Crystal & System & Method & Remark & Segregation energy from its most stable form, which pushes one Co off its site into an interstice, in bulk CoSi2 (negative if bound) [eV] \\
\hline
interstitial C at the Σ5 (310)[001] symmetric tilt grain boundary in fluorite CoSi2 & most stable interstitial site, solute coverage of 1 atom per 0.89 nm² & DFT-r2SCAN & not checked against measurements; it's nearly two separate defects in one place & -1.33 \\